Simulation summary

Formula, Space group, Theory, Bulk modulus [GPa]
rhombohedral zinc indium tin oxide ZnIn2SnO6, "R3, no. 146", r²SCAN+rVV10, 172
monoclinic Bi2O2(SO4), "C2/c, no. 15", r²SCAN+rVV10, 110